Task: estimate the DFT-LDA result for a neutral missing Y atom (v$_\text{Y}$) in Y$_2$CSe (space group P6$_3$/mmc) (32-atom supercell, referenced to the pure elements) (remark: doubtful: it includes the strain energy of another functional's geometry).
Answer: defect formation energy 7.21 eV

Task: estimate the r2SCAN+D3(BJ) result for a neutral Pd-on-Ag antisite defect (Pd$_\text{Ag}$) in NbPd$_9$Ag$_2$ (space group P4/mmm) (24-atom supercell, referenced to the pure elements).
Answer: defect formation energy -0.01 eV